formula & space group & case & theory & remark & result \\
\hline
zircon-type HfSiO$_4$ & - & scandium-on-hafnium substitution (Sc$_{\mathrm{Hf}}$), charge +1, spin 1, about C1 symmetry, nucleus: Sc with 8 O at 2.05 to 2.77 Å, part of the defect, 2.29 Å from the atom with the most spin & HSE06 & not checked against measurements; a lower, rearranged state exists & quadrupole coupling eQVzz/h of ⁴⁵Sc -17.5 MHz; field-gradient asymmetry η 0.48 \\
4H-SiC & #186 & scandium-carbon pair (Sc$_{\mathrm{Si}}$–C$_{\mathrm{i}}$), 4H polytype, charge 0, spin 1/2, on the quasi-cubic site of Si, about Cs symmetry, nucleus: Sc with 6 C at 2.09 to 2.61 Å, part of the defect, 2.34 Å from the atom with the most spin & PBEsol on HSE06 geometries & not checked against measurements & quadrupole coupling eQVzz/h of ⁴⁵Sc -30.2 MHz \\
baddeleyite (ZrO$_2$) & - & scandium-vacancy pair (Sc$_{\mathrm{Zr}}$–V$_{\mathrm{O}}$), charge +2, spin 1/2, on the O site with 3 Zr at a mean 2.09 Å, about C1 symmetry, nucleus: Sc with 6 O at 2.04 to 2.17 Å, part of the defect, 2.17 Å from the atom with the most spin & PBEsol on HSE06 geometries & not checked against measurements; the sign means little, as η is near 1 & quadrupole coupling eQVzz/h of ⁴⁵Sc -29.1 MHz \\
monoclinic HfO2 & P21/c & Nb on Hf's site next to Sc on Hf's site, charge +1, spin 1/2, about C1 symmetry, nucleus: Sc with 7 O at 2.12 to 2.28 Å, part of the defect, 2.19 Å from the atom with the most spin & r2SCAN on HSE06 geometries & not checked against measurements & quadrupole coupling eQVzz/h of ⁴⁵Sc 13.3 MHz \\